{"formula": "the product complex of the gas-phase ligand exchange Ni(dmap)2 + AlH3 → NiH(dmap) + AlH2(dmap)", "case": "singlet; dmap: 1-dimethylamino-2-propoxide", "xc": "ωB97X-D3(BJ)", "remark": "spin-contaminated", "O-Al Mayer bond order (extra bond between the reactants)": 0.65, "sum of Hirshfeld charges on the atoms of the first reactant [e]": 0.05}